crystal; system; method; remark; d(Zr–O) between the attacked and leaving atoms [Å]; d(Zr–N) between the attacked atom and the N from the molecule [Å]; distance between the attacking molecule's nitrogen and the transferring hydrogen [Å]; leaving O–transferred H separation [Å]
a-ZrO2; reaction Zr-O + NH3 → Zr-NH2 + H-O of one molecule with one Zr-O bond, precursor complex for attack at the Zr of one ZrO7 unit, on a typical 2.05 Å bond whose leaving O is shared by 3 Zr at 98° and 140° to it; r2SCAN+rVV10; "a learned potential made the glass; other bonds change too"; 2.08; 2.99; 1.02; 3.67